DFT results

According to vdW-DF3-opt1, SnGeSi$_{4}$ in P$\bar{3}$m1, no. 164 has a density of states within about 0.4 eV of the Fermi level of 0.119 states/eV per atom.
According to r²SCAN, a neutral silicon self-interstitial in Sn$_{3}$Ge$_{3}$Si in Imm2, no. 44 (28-site supercell) has a density of states within about 0.4 eV of the Fermi level of 0.171 states/eV per atom.
At the rev-vdW-DF2 level, neutral hydrogen in an interstitial position in AuCu$_{7}$Sn$_{8}$ in P2/m, no. 10 (32-site supercell) shows a density of states within about 0.4 eV of the Fermi level of 0.328 states/eV per atom.
According to vdW-DF3-opt1, Ti$_{5}$Co$_{6}$Ni in Immm, no. 71 has a density of states within about 0.4 eV of the Fermi level of 0.812 states/eV per atom.
At the BEEF-vdW level, mercury incorporated on the zinc sublattice in Cu$_{2}$ZnGeSTe$_{3}$ in Cm, no. 8 (site fraction 1/4) shows a density of states within about 0.4 eV of the Fermi level of 0.151 states/eV per atom.
According to GGA-PBEsol, a neutral zinc monovacancy (site 2 of 3) in Ca$_{2}$MgZn$_{4}$Al$_{3}$ in P$\bar{4}$m2, no. 115 (30-site supercell) has a density of states within about 0.4 eV of the Fermi level of 0.451 states/eV per atom.
At the r²SCAN level, a neutral rhodium-on-titanium antisite defect in MgTi$_{2}$Rh$_{3}$ in P4/mmm, no. 123 (24-site supercell) shows a density of states within about 0.4 eV of the Fermi level of 0.585 states/eV per atom.
At the GGA-PBEsol level, Ni$_{2}$Pd$_{2}$CuAg in P$\bar{1}$, no. 2 shows a density of states within about 0.4 eV of the Fermi level of 1.352 states/eV per atom, a spin polarisation near the Fermi level of -43.84 %, a largest spin moment on one atom of 0.552 μB and an energy of mixing from Pd4CuAg and Ni4CuAg in the C2/m structure of 9.336 meV/atom.
According to DFT-LDA, Hg substituting for Ga in Mg2Cu3Ga in P63/mmc (1 in 6) has a density of states within about 0.4 eV of the Fermi level of 0.288 states/eV per atom.
At the DFT-LDA level, Cd substituting for Al in U3Fe2NiAl3 in P-62m (1 in 9) shows a density of states within about 0.4 eV of the Fermi level of 1.758 states/eV per atom, a spin polarisation near the Fermi level of 33.02 %, a net spin moment of the cell of 8.222 μB and a largest spin moment on one atom of 1.131 μB.
According to HSE03, a neutral tellurium monovacancy (next to 3 Pd and 1 Ta) in a sheet of TaPdNiTe$_{3}$ (36-site supercell) has a density of states within about 0.4 eV of the Fermi level of 0.258 states/eV per atom.
At the r²SCAN level, Zr$_{5}$Si$_{4}$ in P6$_{3}$/mcm, no. 193 shows a density of states within about 0.4 eV of the Fermi level of 0.480 states/eV per atom.
At the r²SCAN+SOC level, manganese incorporated on the nickel sublattice in TaNbNi in Fmmm, no. 69 (site fraction 1/12) shows a density of states within about 0.4 eV of the Fermi level of 0.920 states/eV per atom.
According to OFR2, CoSn$_{2}$ in I4/mcm, no. 140 has a density of states within about 0.4 eV of the Fermi level of 0.534 states/eV per atom.
According to r²SCAN, Pd substituting for Ge in Hf2Ge in I4/mcm (25% Pd) has a density of states within about 0.4 eV of the Fermi level of 0.641 states/eV per atom.
According to r²SCAN, hafnium incorporated on the niobium sublattice in Nb$_{4}$N$_{5}$ in I4/m, no. 87 (site fraction 1/16) has a density of states within about 0.4 eV of the Fermi level of 0.207 states/eV per atom.